Calculated properties

At the HSE06 on r2SCAN geometries level, an O atom (bonded to 2 Ga and 1 Zn; 2.20 Å from the defect) at interstitial H (charge -1; as a hydroxyl; nearest metals Zn at 2.4 Å, Zn at 2.5 Å, In at 2.7 Å, In at 2.8 Å and Ga at 3.2 Å) in amorphous InGaZnO4 quenched at 270 K/ps (remark: such values missed their lab check; a learned potential made the glass; metals trap two of the electrons, and in HSE06 such forms are almost never as stable as charge +1) shows a ¹⁷O C_Q of -4.97 MHz.